First-principles data

We ran r²SCAN+rVV10 on a (10-10)-oriented surface of Mg5CdS6 (P31m, No. 157) and found that its surface energy per unit area is 0.70 J m⁻².

When a (110)-oriented surface of CdBeSe2 (Pna21, No. 33) is calculated with r²SCAN+rVV10, the surface energy per unit area is 0.51 J m⁻².

We ran r²SCAN+U+rVV10 on a (11-1)-oriented surface of CoP2O6 (C2/c, No. 15) and found that its surface energy per unit area is 0.88 J m⁻².

We ran DFT (r2SCAN) on a (101)-oriented surface of Ba3InAs3 (Pnma, No. 62) and found that its surface energy per unit area is 0.47 J m⁻².

We ran DFT (r2SCAN) on a (211)-oriented surface of MnGe2Se4 (Pnma, No. 62) (remark: may be polar) and found that its surface energy per unit area is 0.30 J m⁻².

When a (100)-oriented surface of CoCd12As23 (P1, No. 1) is calculated with r²SCAN+rVV10 (remark: may be polar), the surface energy per unit area is 0.61 J m⁻².

We ran DFT (r2SCAN) on the (10-11) surface of Sc2Zn16Ge (R3m) and found that its surface energy per unit area is 1.09 J m⁻².

When the (010) surface of MnP-type IrSi (Pnma) is calculated with DFT (r2SCAN), the surface energy per unit area is 2.04 J m⁻².

We ran r²SCAN+U on a (100)-oriented surface of Mg24HgZn4Ni3O32 (I4/mmm, No. 139) and found that its surface energy per unit area is 0.98 J m⁻².

When the (001) surface of Gd4SiS3 (I4/mmm) is calculated with DFT (r2SCAN), the surface energy per unit area is 0.76 J m⁻².

We ran DFT (r2SCAN) on a (010)-oriented surface of Fe4AlGe (C2/m, No. 12) and found that its surface energy per unit area is 1.90 J m⁻².

When a (101)-oriented surface of Ti2Pt3 (Cmcm, No. 63) is calculated with DFT (r2SCAN), the surface energy per unit area is 1.92 J m⁻².

When the (11-1) surface of Ti12Sn3SiO32 (C2) is calculated with DFT (r2SCAN), the surface energy per unit area is 1.25 J m⁻².

We ran DFT (r2SCAN) on a (010)-oriented surface of La7Ta8SbO8N16 (P1, No. 1) (remark: may be polar) and found that its surface energy per unit area is 1.41 J m⁻².

When a (110)-oriented surface of Nb3SnH (Ama2, No. 40) is calculated with DFT (r2SCAN), the surface energy per unit area is 1.89 J m⁻².

We ran DFT (r2SCAN) on a (001)-oriented surface of Y7BiV8O32 (I-4, No. 82) and found that its surface energy per unit area is 0.75 J m⁻².

We ran r²SCAN+rVV10 on a (100)-oriented surface of GeC6P2H18Cl4 (P21/c, No. 14) and found that its surface energy per unit area is 0.12 J m⁻².

When a (110)-oriented surface of schafarzikite-type ZnSb2O4 is calculated with DFT (r2SCAN), the surface energy per unit area is 0.26 J m⁻².

When the (100) surface of La3MgN (Pm-3m) is calculated with r²SCAN+rVV10, the surface energy per unit area is 0.87 J m⁻².

When the (001) surface of V4O7 (P-1) is calculated with DFT (r2SCAN), the surface energy per unit area is 1.12 J m⁻².

We ran DFT (r2SCAN) on a (21-31)-oriented surface of Zr2NiAl3 (R-3m, No. 166) and found that its surface energy per unit area is 2.04 J m⁻².

We ran r²SCAN+rVV10 on a (10-14)-oriented surface of ZnSnBiSb (R3m, No. 160) and found that its surface energy per unit area is 0.55 J m⁻².

When a (001)-oriented surface of Zr3AsTe3 (P21/m, No. 11) is calculated with DFT (PBEsol), the surface energy per unit area is 0.32 J m⁻².

We ran DFT (r2SCAN) on a (21-32)-oriented surface of Zr5Sn3N (P63/mcm, No. 193) and found that its surface energy per unit area is 1.63 J m⁻².